Calculated properties

| Formula | Space group | Theory | Bulk modulus K [GPa] |
|---|---|---|---|
| AuBe | R-3m | PBEsol | 152 |